{"compound": "Zr2NbSi2", "space_group": "P4/mbm", "system": "ε = -3.6% along [110], all other strain components zero", "method": "rev-vdW-DF2", "density of states within about 0.2 eV of the Fermi energy [states/eV per atom]": 0.413}
{"compound": "WCo4", "space_group": "I4/m", "method": "DFT-r2SCAN", "density of states within about 0.2 eV of the Fermi energy [states/eV per atom]": 0.852, "spin polarization near E_F [%]": -66.53, "largest local spin magnetic moment μ_spin [Bohr magnetons]": 1.415}